{"formula": "ordered W₀.₂₅Mo₀.₇₅S₂", "sg": "P-6m2", "xc": "WC", "mh* (harmonic average over directions) [m0]": 0.714}
{"formula": "YScInN₃ (yttrium scandium indium nitride)", "sg": "Cmmm", "xc": "DFT-PBE", "remark": "doubtful", "mh* (harmonic average over directions) [m0]": 0.281}